[DD-PBE0 on HSE06 geometries] silicon (Si), Nb(i), charge 0, spin 1/2, about C3v symmetry (remark: sensitive to the k-mesh): total niobium spin population = 0.34 electrons, total silicon spin population = 0.66 electrons